Simulation summary

Within vdW-DF2, H2Se adsorbate on the clean (0001) surface of ruthenium (molecularly adsorbed at 0.99 per nm²) (remark: at best metastable, as a reacted form is lower in r2SCAN+rVV10) is found to have a shortest bond from adsorbate Se to surface Ru of 2.65 Å.